Simulation summary

[HSE06 on r2SCAN+rVV10 geometries] Zn-W co-doped h-BN-like GaN (6.25% Zn, 2.08% W of cation sites), constrained to be planar, no applied stress, one SQS realization with cell contents Ga44Zn3WN48 (remark: not checked against measurements): energy relative to the wurtzite phase = 430.8 meV per formula unit
[rev-vdW-DF2] H2* on hfac-precovered Rh(211) (2.2 hfac/nm²), 1.78 nm² cell, hfac: hexafluoroacetylacetonate (remark: it may split as it lands; the search may have missed a lower arrangement of the layer): shortest bond from adsorbate H to surface Rh = 1.70 Å, H-H bond length within the adsorbate = 0.91 Å